{"formula": "trigonal CrW₂Te₄Se₂", "sg": "P3m1", "case": "(0001)-layered antiferromagnetic order", "xc": "rev-vdW-DF2", "V/N [Å3/atom]": 24.5}
{"formula": "RbNa2Au3BiP", "sg": "R3m", "xc": "LDA", "calculated band gap Eg [eV]": 0.00}
{"formula": "Ni2In-type barium difluoride", "case": "pressure: 4 GPa", "xc": "TPSSh", "optical absorption threshold at 10 per micron [eV]": 8.416, "reflectance (589 nm) [%]": 5.757, "589 nm refractive index": 1.631, "589 nm extinction coefficient": 0.000, "193 nm refractive index": 1.771, "193 nm extinction coefficient": 0.000, "lab value": "BaF2 (Fm-3m) at ambient pressure: refractive index 1.4 (infrared)"}
{"formula": "Ni2AuAgSn4", "sg": "P2/m", "xc": "PET-OMat-S (machine-learned potential)", "frequency of the lowest Γ-point optical mode (negative values denote imaginary frequencies) [cm^-1]": 52.37}
{"formula": "orthorhombic Sn₃S", "sg": "Pmm2", "case": "(001) plane strained biaxially by +2%", "xc": "GGA-PBEsol", "ΔE vs. the undeformed cell [meV/atom]": 6.140, "average of the two in-plane principal stresses (tension taken as positive) [GPa]": 1.879}
{"formula": "rhombohedral Al₁₀TiTa", "sg": "R3̄", "xc": "LDA", "calculated band gap Eg [eV]": 0.00}
{"formula": "cubic SnNi₃", "sg": "Fm3̄m", "xc": "HSE", "near-Fermi-level density of states (DOS, window half-width ≈ 0.2 eV) [states/eV per atom]": 0.426, "average Fermi velocity [10⁵ m/s]": 7.785}
{"formula": "hexagonal Cs₃Cl₂Br", "sg": "P6̄m2", "xc": "rSCAN", "remark": "doubtful", "directionally averaged hole effective mass (harmonic mean) [m_0]": 4.314}